Simulation summary

DFT (r2SCAN) predicts that Lu2CaO4 (Cmcm) has a lattice parameter a of 3.232 Å, a unit cell dimension b of 10.74 Å and a unit cell dimension c of 10.74 Å. DFT (r2SCAN) predicts that IrSr2N2 (I4/mmm) has a lattice parameter a of 3.904 Å and a unit cell dimension c of 12.51 Å. DFT (r2SCAN) predicts that Ga(In) (next to 4 In and 8 Ti) in In3Ti5 (Cmmm) (1 in 12) has a lattice parameter a of 8.355 Å, a unit cell dimension b of 8.480 Å, a unit cell dimension c of 4.148 Å, a ⟨d⟩ from the doped site to its 12 NNs of 2.951 Å and an atomic volume change ΔΩ/Ω0 of -1.139 %. DFT (r2SCAN) gives In3Ga2Al3P8 (Pm) a lattice parameter a of 6.885 Å, a unit cell dimension b of 3.981 Å and a unit cell dimension c of 13.24 Å. DFT (r2SCAN) gives Li(Ag) in AgAuTiMg (F-43m) (1 in 8) a lattice parameter a of 6.488 Å, a ⟨d⟩ from the doped site to its 8 NNs of 2.816 Å and an atomic volume change ΔΩ/Ω0 of -0.448 %. DFT (r2SCAN) gives Sn(Mg) in Ag4Mg2Ba (I4/mmm) (1 in 8) a lattice parameter a of 7.342 Å, a unit cell dimension c of 5.831 Å, a ⟨d⟩ from the doped site to its 10 NNs of 3.063 Å and an atomic volume change ΔΩ/Ω0 of 0.228 %. DFT (r2SCAN) predicts that Bi(Ge) (site 1 of 3) in Cu4La2Ge3As (P4mm) (1 in 9) has a lattice parameter a of 4.263 Å, a unit cell dimension c of 10.25 Å, a ⟨d⟩ from the doped site to its 5 NNs of 2.739 Å and an atomic volume change ΔΩ/Ω0 of 2.702 %. DFT (r2SCAN) gives Cl(Se) (site 3 of 3) in ordered CdSe0.75Te0.25 (Pm) (1 in 12) a lattice parameter a of 7.222 Å, a unit cell dimension b of 4.442 Å, a unit cell dimension c of 7.680 Å, a ⟨d⟩ from the doped site to its 4 NNs of 2.834 Å and an atomic volume change ΔΩ/Ω0 of 1.386 %. r2SCAN+D3(BJ) predicts that Mo3Nb2S7Se3 (Cm) has a lattice parameter a of 12.49 Å, a unit cell dimension b of 3.276 Å, a unit cell dimension c of 14.64 Å, a volumetric mass density of 5.404 g cm⁻³, a mean nearest-neighbor separation of 2.443 Å and a β (conventional cell) of 106.4 degrees. DFT (r2SCAN) predicts that Pt(Ni) in Cu2NiIrSc4 (R-3m) (1 in 4) has a lattice parameter a of 4.548 Å, a unit cell dimension c of 22.29 Å, a ⟨d⟩ from the doped site to its 8 NNs of 2.814 Å and an atomic volume change ΔΩ/Ω0 of 0.813 %. DFT (r2SCAN) predicts that N substituting for C (site 1 of 3) in Ge2Si3C3 (Pm) (1 in 12) has a lattice parameter a of 4.801 Å, a unit cell dimension b of 3.120 Å, a unit cell dimension c of 6.946 Å, an average distance from the dopant site to its nearest neighbor of 1.557 Å and an atomic volume change ΔΩ/Ω0 of -0.186 %. DFT (r2SCAN) gives Al3In2P4As (Imm2) a lattice parameter a of 4.014 Å, a unit cell dimension b of 20.04 Å, a unit cell dimension c of 5.678 Å, a volumetric mass density of 3.703 g cm⁻³, a mean nearest-neighbor separation of 2.411 Å and an average distance between Al and its 4 nearest neighbours of 2.394 Å.